## Li2InGaO4 (I-4)
hybrid DFT (HSE06) results
remark: without LO-TO splitting
top zone-centre optical mode: 675 cm-1

## YTiO (yttrium titanium oxide) (P4/nmm, no. 129)
DFT (r2SCAN) results
remark: without LO-TO splitting
top zone-centre optical mode: 352 cm-1

## SnHf$_{2}$SSe$_{5}$ (P3m1, no. 156)
DSH results
computed band gap: 1.3 eV

## MgZn$_{4}$S$_{5}$ (magnesium zinc sulfide) (R3m, no. 160)
PET-OMAD-S (machine-learned potential) results
stiffness matrix element C44: 23.15 GPa
Poisson's ratio ν$_{H}$ in the Hill approximation: 0.322
aggregate compressional wave velocity V$_{P}$: 5.406 km/s
polycrystalline shear wave velocity: 2.768 km/s
θ$_{D}$ from the mean sound velocity: 340.9 K